Calculated properties

Calculations on a Te_S center (site 2 of 4) in ordered Mg0.25Zn0.75S0.5Se0.5 (No. 156) (1 in 12) with SG4 (remark: doubtful: it includes the strain energy of another functional's geometry) yield a ΔE_sub of 0.81 eV.
Calculations on a Fe_Cu center in SrCu4Sn (No. 216) (1 in 16) with HSE (remark: doubtful: it includes the strain energy of another functional's geometry) yield a ΔE_sub of 0.66 eV.
With r²SCAN, we obtain for a Mg_Zr center (6-fold site) in Zr3AlC2 MAX phase (1 in 24) a ΔE_sub of 3.48 eV.
Calculations on a Hg_Ag center (site 1 of 2) in Ag2TlAlS4 (No. 82) (1 in 8) with MACE-MPA-0 (machine-learned potential) yield a ΔE_sub of 0.24 eV.
With PBEsol+D3(BJ), we obtain for Bi substituting for S (site 1 of 6) in MgCd2S3 (P3m1) (1 in 18) (remark: doubtful: it includes the strain energy of another functional's geometry) a ΔE_sub of 4.22 eV.
With HSE, we obtain for Sn substituting for Ag in chalcopyrite AgAlS2 (I-42d) (1 in 8) (remark: doubtful: it includes the strain energy of another functional's geometry) a ΔE_sub of 2.67 eV.
With rMS-RPBEl, we obtain for P substituting for C in Nb4AuSiC2 (P-6m2) (1 in 8) (remark: doubtful: it includes the strain energy of another functional's geometry) a ΔE_sub of 1.17 eV.
With BEEF-vdW, we obtain for As substituting for Sn (site 2 of 3) in Ca2RhIr3Sn4 (C222) (1 in 12) (remark: doubtful: it includes the strain energy of another functional's geometry) a ΔE_sub of 0.02 eV.
With HSE, we obtain for an As_Ge center (site 2 of 3) in ordered Si0.5Ge0.5 (No. 5) (1 in 15) (remark: doubtful: it includes the strain energy of another functional's geometry) a ΔE_sub of 0.71 eV.
With optB88-vdW, we obtain for a Ni_Co center in Hf3Co2Zn3 (No. 157) (1 in 6) (remark: doubtful: it includes the strain energy of another functional's geometry) a ΔE_sub of -0.08 eV.
With GGA-PBEsol, we obtain for a Ga_In center (site 3 of 3) in ordered In0.5Al0.5Sb (No. 6) (1 in 12) a ΔE_sub of -0.07 eV.
Calculations on a Sn_Ga center in Ca2GaAl2 (No. 12) (1 in 6) with r2SCAN+rVV10 yield a ΔE_sub of -0.04 eV.
With N12, we obtain for Ag substituting for Pd (8-fold site) in Mg3Pd4Al2 (P-3m1) (1 in 16) (remark: doubtful: it includes the strain energy of another functional's geometry) a ΔE_sub of 1.35 eV.
Calculations on a C_N center in SrLaRh2N2 (No. 115) (1 in 8) with HSE (remark: doubtful) yield a ΔE_sub of 1.10 eV.
With r2SCAN+rVV10, we obtain for a Co_Ru center in Ru2Al3 (No. 139) (1 in 10) a ΔE_sub of 0.74 eV.
Calculations on a Lu_Au center (next to 10 Au and 2 Sn) in zeta′-Au5Sn (1 in 20) with r²SCAN (remark: doubtful) yield a ΔE_sub of -2.33 eV.
Calculations on a Re_Si center in hexagonal pentatitanium trisilicide (1 in 12) with r²SCAN yield a ΔE_sub of 2.44 eV.
Calculations on a Zn_In center (site 1 of 2) in In2Al4N5As (No. 156) (1 in 6) with r²SCAN yield a ΔE_sub of -0.96 eV.
Calculations on an In_Mg center in MgSnPAs (No. 24) (1 in 10) with r²SCAN yield a ΔE_sub of 1.60 eV.
With r2SCAN+rVV10, we obtain for a Pt_Ta center in pyrochlore calcium pyrotantalate (1 in 8) a ΔE_sub of 9.91 eV.
Calculations on a Sr_Ta center in gamma′-TaCo3 (1 in 8) with PET-OMat-S (machine-learned potential) yield a ΔE_sub of 4.85 eV.
Calculations on an Ir_Pt center in L12 Pt3In (No. 221) (1 in 24) with GGA-PBEsol yield a ΔE_sub of 0.88 eV.
With PET-OMAD-S (machine-learned potential), we obtain for a Pb_Mo center in TiMoC2 (No. 166) (1 in 7) a ΔE_sub of 6.06 eV.
Calculations on a Pb_Ge center in scheelite hafnium germanate (1 in 4) with GGA-PBEsol yield a ΔE_sub of 3.51 eV.